When VIr2Rh [P4/mmm, tetragonal] (+1% equibiaxial strain in (110)) is calculated with BEEF-vdW, the DOS near EF (about ±0.2 eV) is 0.596 states/eV per atom, the Fermi-surface average of vF is 4.585 10⁵ m/s, the E(ε) − E(0) is 5.313 meV/atom and the mean in-plane normal stress in the tension-positive convention is 6.066 GPa.